First-principles data

crystal  case  theory  remark  core-level In 3d binding-energy shift (relative to its element's mean in the defect-free film) [eV]
amorphous InGaZnO$_{4}$ quenched at 270 K/ps  In atom (with a share of the trapped electrons; neighbours O at 2.09, 2.13 and 2.36 Å; nearest metal In at 2.74 Å; 2.5 Å from the defect) at an O vacancy holding one H (charge -1; as H on metal; the missing O was bonded to 2 In and 2 Zn; nearest metals Zn at 1.9 Å, In at 2.0 Å, In at 2.5 Å, Zn at 2.8 Å and In at 3.5 Å)  LAK ΔSCF on r2SCAN geometries  not checked against measurements; a learned potential made the glass; metals trap two of the electrons, and in HSE06 such forms are almost never as stable as charge +1; includes a lasting rearrangement of the glass; without the cell's charged background, about 0.2 eV higher per unit of positive charge  -0.05